{"compound": "rhombohedral Ag3CuO2 (02-21) surface", "space_group": "R-3m", "system": "terminated by O over Ag3Cu, from the bulk band edges", "method": "DFT (r2SCAN)", "E_vac − E_CBM [eV]": 4.9}
{"compound": "rhombohedral Ca4MgSe5 (10-17) surface", "space_group": "R-3m", "system": "terminated by a half-occupied layer of Se over Ca, Se, Ca, Se and Mg, from the bulk band edges", "method": "hybrid DFT (HSE06)", "ionisation energy [eV]": 5.4}
{"compound": "HfZrO4", "space_group": "Pc", "system": "Al on Hf's site next to Ga on Hf's site, an ordered alloy", "method": "hybrid DFT (HSE06)", "remark": "some electrons of Al_Hf–Ga_Hf(-4) may be the host's own; Al_Hf–Ga_Hf(-4) may not be converged", "(4-/2-) level relative to the valence band maximum [eV]": 5.24, "(4-/2-) level's depth below the conduction band minimum [eV]": 0.34}
{"compound": "La3Y2Mg3", "space_group": "Immm", "system": "(011) surface, ending in half a plane of Mg over La and Y", "method": "DFT (r2SCAN)", "γ_surf [J m⁻²]": 0.9}